| Formula | Space group | System | Theory | Remark | Result |
|---|---|---|---|---|---|
| the aqueous cleavage of the Si-Si bond of Si(OH)3-Si(GeH3)3 (a cluster model of SiGe) by OH⁻ | - | 3 further explicit waters, etchant at 1 mol/L, associative path | ωB97M-V/SMD//B3LYP-D4 | this method missed its lab check | gas-phase electronic term ΔE‡_gas of the Gibbs energy of activation at 25 °C 59.6 kJ mol⁻¹; implicit-solvent correction to the activation free energy at 25 °C -5.8 kJ mol⁻¹; ΔZPVE term in ΔG‡ (25 °C) -2.5 kJ mol⁻¹; thermal enthalpy part of the Gibbs energy barrier at 25 °C -1.6 kJ mol⁻¹; entropic component of the activation free energy (−TΔS, 25 °C) 4.7 kJ mol⁻¹ |
| wurtzite AlN | P63mc | Sc on Al's site next to Si on Al's site, in its lowest form at each charge | r²SCAN | not checked against measurements | lowest principal value of the force dipole tensor at defect charge q = -1, Fermi level at the top of the valence band (positive when it dilates the crystal) 5.8 eV; elastic dipole tensor, middle principal component, q = -1, EF at VBM, positive if the defect expands the lattice 13.2 eV; maximum principal elastic dipole, charge -1, EF − E_VBM = 0 (positive for expansion) 16.8 eV |
| gaseous SeF6 | - | name: selenium hexafluoride | binary-encounter-Bethe (BEB) theory on Hartree-Fock orbitals with an ωB97M-V threshold | this method missed its lab check; its ionization threshold is unsure | maximum total EI cross section 8.15 Å² |
| amorphous In-Ga-Zn oxide (In:Ga:Zn = 3:2:1) | - | O atom (bonded to 3 In and 1 Ga at 1.96 to 2.32 Å), defect-free, quenched sample 4 | HSE06 on r²SCAN geometries | such values missed their lab check; a learned potential made the glass | C_Q(¹⁷O) 2.32 MHz |
| wet-etch step in which HF in water breaks the Al-N bond of the AlN cluster model AlCl2(H2O)-NH2 | - | 3 extra explicit H2O, [etchant] = 1 M, incoming ligand coordinates to the metal first | LC-ωPBE-D3(BJ)/SMD//B3LYP-D4 | this method missed its lab check; includes the metal's uptake of water; the metal may hold too few waters | ΔG of the reactant complex vs. separated reactants (25 °C) -17.6 kJ mol⁻¹; activation free energy from the separated reactants to the first transition state (Al–F bond formation) at 25 °C 37.4 kJ mol⁻¹; Gibbs free energy change from the separated reactants to the bond-intact intermediate bearing a new non-water ligand on the metal center at 25 °C -38.8 kJ mol⁻¹; ΔG‡ of the second TS (Al–N scission with H transfer, 25 °C) measured from the separated reactants 18.7 kJ mol⁻¹; relative Gibbs energy of the post-reaction complex (25 °C, separated reactants as zero) -41.2 kJ mol⁻¹ |
| protonolysis reaction Ta(CH3)3Cl2(g) + N2H4(g) → Ta(NH2NH)(CH3)3Cl(g) + HCl(g) | - | - | transition-state theory with Eckart tunneling on CCSD(T)//ωB97X-D3(BJ) | the same calculation in ωB97M-V missed its lab check on rates; one step's saddle wasn't found in DFT; its basis overbinds saddles with such heavy atoms, so the barrier is probably too low | log10(k∞/cm³ molecule⁻¹ s⁻¹) at 100 °C -14.5; log10(k∞/cm³ molecule⁻¹ s⁻¹) at 200 °C -14.5; log10(k∞/cm³ molecule⁻¹ s⁻¹) at 300 °C -14.4; log10(k∞/cm³ molecule⁻¹ s⁻¹) at 400 °C -14.4 |
| germanium-I | - | (Bi(Ge)–v(Ge)) defect complex, at the measured lattice, charge -2, spin 1/2, about Cs symmetry, nucleus: Ge with 3 Ge at 2.44 to 2.45 Å and 1 Bi at 2.73 Å, 4.62 Å from the atom with the most spin, mean of 2 alike | PBEsol on HSE06 geometries | probably depends on the cell's size; sensitive to the k-mesh; the isotropic part lacks core polarization | isotropic ⁷³Ge hyperfine constant -1.74 MHz; b(⁷³Ge) (hyperfine tensor with A∥ = a + 2b) -1.06 MHz |
| Sb substituted at the Ta position in non-crystalline Ru37Ta37N26 | - | site-averaged | RPBE on r²SCAN geometries | not checked against measurements; a learned potential made the glass; only 2 sites gave a value | substitution energy relative to bulk Sb and bulk Ta 2.38 eV |
| a parallel bilayer of GaS in AbbA BccB stacking | - | under a vertical pressure of 4 GPa, sites lettered from the bottom, anions in capitals | LDA | not checked against measurements | distance from the top atomic plane of the lower layer to the bottom atomic plane of the upper layer 2.615 Å; potential step (top vacuum minus bottom vacuum) -49.9 mV; interlayer C-mode frequency (rigid-layer approximation) 30.5 cm-1; rigid-layer LBM frequency 54.5 cm-1; difference in mean electrostatic potential at the atomic sites (upper layer minus lower) -50.9 mV |
| amorphous In-Ga-Zn oxide (In:Ga:Zn = 1:4:1) | - | O atom (bonded to 1 In, 2 Ga and 1 Zn; 2.98 Å from the defect) at an O vacancy holding two H (charge 0; as two H on metals; the missing O was bonded to 1 In, 1 Ga and 1 Zn; nearest metals Zn at 2.1 Å, Ga at 2.2 Å, In at 2.6 Å, Ga at 2.8 Å and Zn at 3.1 Å) | r²SCAN | not checked against measurements; a learned potential made the glass; with the core hole its sign may differ | initial-state O 1s core-level binding energy shift relative to the O average in the defect-free film 0.13 eV; initial-state O 1s core-level binding energy shift relative to the same atom in the defect-free structure 0.02 eV |
| α-Al2O3 | R-3c | Pt on Al's site, charge 0, spin 1/2, about C1 symmetry, nucleus: O with 4 Al at 1.82 to 2.01 Å, 4.26 Å from the atom with the most spin | r²SCAN on HSE06 geometries | in a test radical the isotropic part was over 25% off the all-electron value | ¹⁷O A_iso -6.64 MHz; ¹⁷O anisotropic hfi parameter (A∥ − a)/2 -1.32 MHz |
| interstitial O near the monoclinic HfO2(001)/amorphous SiO2 interface | - | 0.3 Å into the monoclinic HfO2 from interface 2, bonded to 2 O at charge +2, bonded to 2 Hf + 1 Si at charge -2 | TASK | one site in one model; the same calculation in HSE06 missed its lab check | effective U for charge state -1 -0.55 eV |